We ran r2SCAN on a free-standing (100) nanofilm (thickness 0.66 nm) of CoSi (space group P2₁3) (12 atomic layers, both faces Co/Si-terminated and cut 1.32 Å above the next Co/Si layer) (remark: not checked against measurements; magnetic here, unlike the bulk, perhaps spuriously) and found that its formation energy per atom relative to the parent bulk crystal at 0 K is 0.510 eV per atom and its effective surface energy γ_eff at 0 K (excess energy per nominal area) is 2.55 J/m^2.
We ran r2SCAN on the superlattice intrinsic stacking fault on (1 1 1) with displacement vector 1/3[-1 -1 2] in L12 Al3Lu and found that its radius of the largest empty sphere, measured to the nearest nucleus is 2.08 Å.
We ran r2SCAN on an oxygen vacancy (V_O) in the vicinity of the β-Ga₂O₃(2̄01)/amorphous Al₂O₃ interface (3.1 Å into the β-Ga2O3 from interface 2, at a site bonded to 3 Ga) (remark: one site in one model; shallow levels aren't counted) and found that its stable charge with the Fermi level at the VBM of β-Ga2O3 is 2 e and its stable charge with the Fermi level at the CBM of β-Ga2O3 is 0.00 e.
We ran RPBE + transition-state theory with r2SCAN vibrations on Cu–vacancy pair on the Al sublattice in Cu₃Al (space group Pmmn) (with the a axis shorter than b) (remark: the same calculation in r2SCAN missed its lab check on diffusion in compounds; its lowest form is Cu vacancy plus 2 × Cu on Al's site) and found that its lg D of the migrating defect in the [100] direction (a axis), D in cm² s⁻¹, 300 °C is -10.1.
When Co at the Σ11 (113)[11̄0] STGB of Cu (fcc) (substituting for Cu, 1.18 solute atoms per nm²) is calculated with r2SCAN + Landauer transport (remark: this method missed its lab check on pure metals' clean boundaries; the solute hardly binds there; the solute's site lies off the boundary plane; the functionals differ widely on the added resistance; what a magnetic solute adds depends strongly on the functional; may not be converged), the spin-up RA product is 0.130 fΩ m² and the spin-down resistance-area product is 0.221 fΩ m².
We ran r2SCAN+rVV10 on a cluster of 5 copper atoms on the (100) face of silicon (2×1 reconstruction), with one OH and one H coadsorbed on every dimer and all OH lined up on one side of the row (lowest flat-lying form) (remark: an atom lies within the surface; the flat form isn't level) and found that its shortest intracluster Cu–Cu distance is 2.32 Å, its shortest interatomic distance to H in the surface is 1.70 Å, its cluster charge by Bader (QTAIM) partitioning is -0.22 e, its cluster net spin magnetic moment from Hirshfeld analysis is 0.3 μ_B and its cluster–support adhesion energy, E_adh (gas-phase cluster fixed in the adsorbed geometry as reference, positive for binding) is 6.02 eV.
When a C atom (in C6H5S; bonded to H and 2 C, and to Ru of the surface; C-C 1.41 to 1.44 Å, C-surface Ru 2.36 Å) of reacted PhSH (split into C6H5S (on O and Ru) and H (on Ru)) on 0.25 ML O(hcp)/Ru(0001)-(2×2) (coverage 0.99 per nm²) is calculated with RPBE ΔSCF on r2SCAN+rVV10 geometries (remark: not checked against measurements; other products may be lower), the core-level C 1s binding-energy shift (relative to C bonded to H and 2 C in gaseous PhSH, 1.39 and 1.40 Å from its heavy neighbours, after adding the adsorbate-free surface's work function) is -0.78 eV.
We ran ωB97M-V//ωB97X-D3(BJ) on dissociative ionization of gaseous Zn(SiH₃)₂ to Zn(SiH₃)⁺ + SiH₃ + 2e⁻ by electron impact (remark: not checked against measurements) and found that its thermochemical reaction threshold ΔE(0 K) is 9.68 eV.
When the aqueous equilibrium [Sn(H2O)6]⁴⁺ ⇌ [Sn(OH)(H2O)5]³⁺ + H⁺ is calculated with ωB97M-V/C-PCM//B3LYP-D4 with no outer waters and a literature proton hydration energy (remark: the same calculation in ωB97M-V/SMD missed its lab check), the acid dissociation constant (pKa) at 25 °C is -30.0.
We ran rev-vdW-DF2//r2SCAN+rVV10 on the reaction SiH2Cl* → SiHCl* + H* (decomposition of an adsorbed fragment; the group's H moves to a surface Si atom that is three or more bonds from its site, and its Si atom bonds to a surface Si atom that is two bonds from its site) at the two atoms of one dimer (Si-SiH2Cl and Si-Cl) on Si(001)-2×1 surface with a single subsurface P atom beneath the reactive site, otherwise clean (2.36 nm² cell) (remark: not checked against measurements; a bare dimer is flat rather than buckled in some state; its electronic state is in doubt) and found that its energy of reaction is -0.19 eV and its reaction energy to the product, at the best site found is -1.04 eV.
When one Xe atom in a-SiO₂ with a low mass density (at one cell's lowest site, centred 3.75 Å from the nearest atom of the undisturbed glass, closest contact Xe to O 3.76 Å, at rest) is calculated with r2SCAN+rVV10 (remark: the glass is a bond-switching model), the guest harm. vib. freq. (highest, glass fixed) is 30 cm^-1, the rigid-host harmonic frequency ω of guest mode 2 (in descending order of frequency) is 20 cm^-1 and the 3rd highest harmonic frequency of the guest (host atoms fixed) is 10 cm^-1.
We ran PBEsol ΔSCF on r2SCAN+rVV10 geometries on a surface Ir atom (bonded to H and 9 Ir, and to P of the adsorbate; 1.1 Å below the adsorbate-free surface's top heavy atom) beside reacted PH3 (split into HP (on Ir and O), OH (with O from the slab, with no bond to the surface) and H (on Ir)) on Ir(111)-(2×2) with 0.25 ML of O in fcc sites (coverage 0.98 per nm²) (remark: its lab check passed, but had no case like this; other products may be lower) and found that its Ir 4f7/2 binding energy (referenced to the Fermi level, calibrated to one measured line) is 60.77 eV and its Ir 4f7/2 BE shift from the substrate signal is -0.04 eV.
We ran r2SCAN on an In atom (bonded to 5 O at 2.06 to 2.35 Å) in non-crystalline In–Ga–Zn oxide with [In]:[Ga]:[Zn] = 3:1:1 (defect-free, quenched sample 2) (remark: such values missed their lab check, which had only other elements; a learned potential made the glass) and found that its ¹¹⁵In quadrupolar coupling constant C_Q is -262 MHz and its asymmetry η_Q of the quadrupole coupling tensor is 0.81.
We ran HSE06 + one-dimensional multiphonon theory on the V_{C}–V_{C} complex in 4H-SiC (on the quasi-cubic site of C and the quasi-cubic site of C, net spin 1 μB at charge +1 and 0 μB at charge 0) (remark: from an extrapolated curve; other routes probably dominate; such values missed their lab check badly, and real capture can be far faster) and found that its direct multiphonon electron capture cross-section at 300 K, charge state +1 is 5.7e-19 cm², its direct multiphonon electron capture cross-section at 150 K, charge state +1 is 4.5e-19 cm², its direct multiphonon electron capture cross-section at 450 K, charge state +1 is 1.2e-18 cm², its direct multiphonon rate coefficient for electron capture at T = 300 K into the defect with initial charge q = +1 is 1.1e-11 cm³/s and its activation energy of the electron capture cross-section near 300 K, charge state +1 is 0.03 eV.
When gaseous MgCl(OSiMe3) (name: chloro(trimethylsiloxo)magnesium) is calculated with PBE0-D3(BJ)//ωB97X-D3(BJ) (remark: not checked against measurements), the vertical IP is 9.48 eV, the ionization energy (adiabatic) is 8.80 eV, the EA_vert is 0.43 eV, the adiabatic electron affinity EA_ad is 0.98 eV and the vertical detachment energy (VDE) of the anion is 1.89 eV.
When the gas-phase dissociative electron attachment e⁻ + pyrrole → C4H4N (SMILES C1=C[N]C=C1) + H⁻ is calculated with ωB97M-V//ωB97X-D3(BJ) (remark: not checked against measurements), the thermochemical reaction threshold ΔE(0 K) is 3.27 eV.
We ran r2SCAN ΔSCF on HSE06 geometries on a C atom (bonded to 3 Si at 1.78 to 1.79 Å; 0.0 Å from the defect's centre; 0.8 Å into the 4H-SiC from the interface at the C face (000-1) of 4H-SiC) at a C dangling bond (backed by three Si) (charge -1; 0.8 Å into the 4H-SiC from the interface at the C face (000-1) of 4H-SiC) in a stack of SiO₂ on 4H-SiC(0001) and (000-1) (remark: atoms' shifts narrowly missed their lab check; one small model of the interface) and found that its C 1s binding energy shift with respect to the average in the interior of defect-free 4H-SiC is -2.18 eV.
We ran ωB97M-V/SMD//B3LYP-D4 on the third intermediate in the aqueous cleavage of the Hf-O bond of Hf(OH)3-OAl(OH)2(H2O) (a cluster model of doped or mixed HfO2) by H2O2 (keeping its O-O bond) (3 further explicit waters, etchant at 1 mol/L, a path on which the metal first binds the new group; at this point: with the bond whole and a new group other than water on the metal) and found that its Wiberg bond index of the Hf–O bond to the leaving group is 0.41, its partial charge on the central Hf from IAO population analysis is 1.71 e and its partial charge on the leaving oxygen from intrinsic atomic orbital analysis is -0.88 e.
When an O atom (bonded to 3 In at 2.06 to 2.20 Å) in non-crystalline In–Ga–Zn oxide with [In]:[Ga]:[Zn] = 2:1:1 (defect-free, quenched sample 5) is calculated with LAK on r2SCAN geometries (remark: such values missed their lab check; a learned potential made the glass), the ¹⁷O QCC (C_Q) is 3.52 MHz.
When a free-standing (011) film of 8 cation layers cut from polar orthorhombic (Pca21) HfO2 (polar axis c, with 1 NH3 taken up on each face per 37 Å² cell) is calculated with one-shot HSE06 on r2SCAN+rVV10 orbitals and geometries (remark: not checked against measurements; it may have no barrier to the lower form; sensitive to the arrangement of H; only metastable; the k-mesh can miss a band edge), the ionisation energy of the positively polarised face is 3.99 eV, the E_vac − E_VBM at the negative polar surface is 6.39 eV, the electron affinity (positive polarization face) is 1.13 eV, the electron affinity (negative polarization face) is 3.54 eV and the calculated electronic band gap (counting any surface states) is 2.85 eV.
We ran r2SCAN on H_O (one H on an O site) in amorphous In-Ga-Zn oxide with In:Ga:Zn = 1:2:1 (charge 0, with H bonded to Zn at 1.64 Å, Zn at 1.73 Å, and 2.76 Å from the nearest O) (remark: a learned potential made the glass) and found that its net charge on H by Bader partitioning is -0.42 e.
When the reaction ZnEt2 → ZnEt* + Et* (ZnEt2 = diethylzinc) at a full inhibitor layer of (dimethylamino)trimethylsilane (bound by SiMe3(NMe2) → SiC5H14N* + ½ H2; 2.0 per nm²) on bare Mo(110) surface (1.54 nm² cell, gas at 10 Pa) is calculated with transition-state theory on optB88-vdW//r2SCAN+rVV10 (remark: not checked against measurements; a lower path may exist; from a constrained structure, not a true saddle; the inhibitors move aside, over an unknown barrier; the top may be a constrained point on the way into the layer; with estimated vibrations), the log10[k(250 °C)/s⁻¹] for the adsorbed precursor state reacting is 4.1.
When an O atom (bonded to 2 In and 1 Zn; to 3 In and 1 Zn without the defect; 2.68 Å from the defect) at interstitial H (charge -1; as H on metal; nearest metals In at 1.8 Å, In at 1.9 Å, Zn at 2.8 Å, Zn at 3.0 Å and Zn at 3.3 Å) in amorphous InGaZnO4 of low density (5.24 g/cm³) is calculated with r2SCAN (remark: such values missed their lab check; a learned potential made the glass; usually not the lowest form at this charge; includes a lasting rearrangement of the glass), the ¹⁷O QCC (C_Q) is 2.87 MHz and the asymmetry η_Q of the quadrupole coupling tensor is 0.66.
When [CoI(H₂O)₅]⁺ in aqueous solution (octahedral, quartet) is calculated with B3LYP-D4/C-PCM with no outer waters, the Co–I bond length is 2.774 Å, the shortest Co–O(aqua) bond length is 2.125 Å and the length of the longest cobalt–water bond is 2.159 Å.